First-principles data

Within r²SCAN+rVV10, the (001) surface of Cd2SnGeAs4 (I-4) (ending in 2 As over CdGe and, on the other side, ending in CdSn over 2 As) is found to have a surface energy averaged over both terminations of 0.88 J/m² and an average isotropic surface stress (positive = tensile) of 1.0 N/m. a (110)-oriented cubic Sr3Ir4In4 surface (I-43m, #217) (In-terminated, with 2 Sr beneath and, on the other side, Ir-terminated, with SrIr2In2 beneath) was studied in r²SCAN, where its surface energy averaged over both terminations equals 1.08 J/m² and its average isotropic surface stress (positive = tensile) equals 1.0 N/m. Within r²SCAN, a (10-10)-oriented hexagonal NbP surface (P-6m2, #187) (Nb-terminated, with P beneath and, on the other side, P-terminated, with Nb beneath) is found to have a surface energy averaged over both terminations of 2.44 J/m² and an average isotropic surface stress (positive = tensile) of 1.7 N/m. Within r²SCAN, a (100)-oriented cubic TiFeRhAl surface (F-43m, #216) (FeRh-terminated, with TiAl beneath and, on the other side, TiAl-terminated, with FeRh beneath) is found to have a surface energy averaged over both terminations of 3.20 J/m² and an average isotropic surface stress (positive = tensile) of 3.1 N/m. Within r²SCAN, a (110)-oriented tetragonal ordered ZnGe0.5Si0.5N2 surface (I-4, #82) (N-terminated, with ZnGe beneath and, on the other side, N-terminated, with ZnSi beneath) is found to have a surface energy averaged over both terminations of 2.12 J/m², a filled surface-state level above Ev of 0.47 eV, an energy of the lowest unoccupied surface state below the CBM of 0.29 eV and an average isotropic surface stress (positive = tensile) of -0.2 N/m. a (101)-oriented tetragonal Zr2Sb surface (I4/mmm, #139) (Zr-terminated, with Zr and Sb beneath and, on the other side, Zr-terminated, with Sb beneath) was studied in r²SCAN, where its surface energy averaged over both terminations equals 1.68 J/m² and its average isotropic surface stress (positive = tensile) equals 1.0 N/m. Within r²SCAN, a (011)-oriented orthorhombic Sr4Ti4O11 surface (Amm2, #38) (terminated by a half-occupied layer of O, with Sr2Ti2O2 beneath and, on the other side, terminated by a half-occupied layer of O, with O and Sr2Ti2O2 beneath) is found to have a surface energy averaged over both terminations of 1.16 J/m² and an average isotropic surface stress (positive = tensile) of 0.2 N/m. Within r²SCAN, a (221)-oriented cubic TiNb3N4 surface (Pm-3m, #221) (terminated by a half-occupied layer of Nb2N2, with TiNbN2 beneath) is found to have a surface energy averaged over both terminations of 2.24 J/m² and an average isotropic surface stress (positive = tensile) of 0.6 N/m. a (001)-oriented tetragonal BaZn2Sn2 surface (P4/nmm, #129) (Ba-terminated, with Sn beneath and, on the other side, Zn-terminated, with 2 Sn beneath) was studied in r²SCAN, where its surface energy averaged over both terminations equals 0.77 J/m² and its average isotropic surface stress (positive = tensile) equals -0.5 N/m. Within r²SCAN, a (001)-oriented orthorhombic CaReO4Cl·2H2O surface (Cmcm, #63) (O-terminated, with CaReO2Cl beneath and, on the other side, terminated by 2 H, with 2 O beneath) is found to have a surface energy averaged over both terminations of 0.35 J/m², a filled surface-state level above Ev of 0.60 eV and an average isotropic surface stress (positive = tensile) of 0.5 N/m. a (10-10)-oriented hexagonal TaMnGe surface (P-62m, #189) (terminated by a half-occupied layer of Mn, with TaMnGe beneath and, on the other side, terminated by a half-occupied layer of Mn, with Ge beneath) was studied in r²SCAN, where its surface energy averaged over both terminations equals 2.20 J/m² and its average isotropic surface stress (positive = tensile) equals 1.9 N/m. a (001)-oriented orthorhombic Y4Pd3Ge surface (Pmm2, #25) (Y-terminated, with Pd, Pd, Y and Y beneath and, on the other side, Y-terminated, with Pd and Ge beneath) was studied in r²SCAN, where its surface energy averaged over both terminations equals 1.00 J/m² and its average isotropic surface stress (positive = tensile) equals 1.4 N/m. Within r²SCAN, a (101)-oriented tetragonal CePd2As2 surface (I4/mmm, #139) (Ce-terminated, with Pd beneath and, on the other side, Pd-terminated, with As beneath) is found to have a surface energy averaged over both terminations of 0.97 J/m² and an average isotropic surface stress (positive = tensile) of 1.5 N/m. Within r²SCAN, a (0001)-oriented hexagonal Bi2Nb3S6 surface (P63/mcm, #193) (terminated by 3 S, with 3 Nb beneath and, on the other side, terminated by 2 Bi, with 3 S beneath) is found to have a surface energy averaged over both terminations of 0.40 J/m² and an average isotropic surface stress (positive = tensile) of -0.3 N/m. a (010)-oriented β-SrHfS3 surface (SrS-terminated, with S beneath and, on the other side, S-terminated, with Hf beneath) was studied in r²SCAN, where its surface energy averaged over both terminations equals 0.68 J/m², its filled surface-state level above Ev equals 0.67 eV and its average isotropic surface stress (positive = tensile) equals 0.8 N/m. a (210)-oriented cubic ordered Ba0.25Sr0.75O surface (Pm-3m, #221) (terminated by BaO (out of BaSrO2), with Sr2O2 beneath and, on the other side, terminated by SrO (out of BaSrO2), with Sr2O2 beneath) was studied in r²SCAN, where its surface energy averaged over both terminations equals 0.83 J/m², its filled surface-state level above Ev equals 0.13 eV, its energy of the lowest unoccupied surface state below the CBM equals 0.82 eV and its average isotropic surface stress (positive = tensile) equals 0.9 N/m. Within r²SCAN, a (10-4)-oriented triclinic In4Sn3O12 surface (P1, #1) (O-terminated, with 4 O beneath and, on the other side, terminated by 3 O, with O beneath) is found to have a surface energy averaged over both terminations of 1.11 J/m², a filled surface-state level above Ev of 0.77 eV and an average isotropic surface stress (positive = tensile) of 4.1 N/m. Within r²SCAN, a (010)-oriented orthorhombic LaRhSi2 surface (Cmcm, #63) (terminated by a half-occupied layer of Si, with La beneath and, on the other side, terminated by a half-occupied layer of Si, with Si beneath) is found to have a surface energy averaged over both terminations of 1.57 J/m² and an average isotropic surface stress (positive = tensile) of 0.0 N/m. Within r²SCAN, the (001) surface of Ba5Nb2O10 (Cmc21) (ending in half a plane of O over Ba and O and, on the other side, ending in half a plane of O over Ba and 2 O) is found to have a surface energy averaged over both terminations of 0.54 J/m² and an average isotropic surface stress (positive = tensile) of 0.2 N/m. Within r²SCAN, a (001)-oriented orthorhombic Sc2GaGe surface (Amm2, #38) (Sc-terminated, with Ge beneath and, on the other side, Sc-terminated, with Ga beneath) is found to have a surface energy averaged over both terminations of 1.06 J/m² and an average isotropic surface stress (positive = tensile) of 0.8 N/m. Within r²SCAN, a (101)-oriented tetragonal LaPd2Si2 surface (I4/mmm, #139) (Pd-terminated, with Si beneath and, on the other side, La-terminated, with Pd beneath) is found to have a surface energy averaged over both terminations of 1.47 J/m² and an average isotropic surface stress (positive = tensile) of 1.1 N/m. a (010)-oriented monoclinic Ta3VO8 surface (Cm, #8) (terminated by a half-occupied layer of Ta3VO8, with Ta3VO8 beneath) was studied in r²SCAN, where its surface energy averaged over both terminations equals 1.05 J/m² and its average isotropic surface stress (positive = tensile) equals 0.6 N/m. a (101)-oriented tetragonal CaPd2Ge2 surface (I4/mmm, #139) (Ca-terminated, with Pd beneath and, on the other side, Pd-terminated, with Ge beneath) was studied in r²SCAN, where its surface energy averaged over both terminations equals 1.08 J/m² and its average isotropic surface stress (positive = tensile) equals 0.5 N/m. a (001)-oriented tetragonal MnCo2Al3 surface (P4/mmm, #123) (Al-terminated, with Co beneath and, on the other side, Mn-terminated, with Al beneath) was studied in r²SCAN, where its surface energy averaged over both terminations equals 1.85 J/m² and its average isotropic surface stress (positive = tensile) equals 1.4 N/m.